First-principles data

Q: What does r²SCAN+rVV10 give for NiAg8 (space group I4/mmm)?
A: The DOS within ~0.2 eV of EF is 0.312 states/eV per atom.